## Sc2TiZn6 (#191)
HSE06 results
total magnetic moment per atom: 0.16 μ_B/atom

## La2YLuPSbBi2 (#6)
GGA-PBEsol results
mean atomic volume: 29.8 A^3/atom

## LiLaRhSb (#216)
optB88-vdW results
mean atomic volume: 20.6 A^3/atom

## W2AgRh (Pmm2)
HSE06 results
bulk modulus K: 266 GPa